Simulation summary

When hexagonal intermetallic LaPd2Ga3 (space group P6/mmm) is calculated with r2SCAN, the phonon energy below which half of the resistivity at 77 K lies is 10 meV.